GexSn1−xTe (x = 0.244) (#225), disordered solid solution; r2SCAN+rVV10 (remark: The cell didn't keep the structure that is given, since the atoms of one kind of site moved 0.12 Å together, so its values are those of a distorted form); mean atomic volume 30.9 Å³ per atom
orthorhombic Ba2CuF6 (#64), (311) surface plane, terminated by F over 2 F; r2SCAN; mean in-plane tensile surface stress 0.7 N/m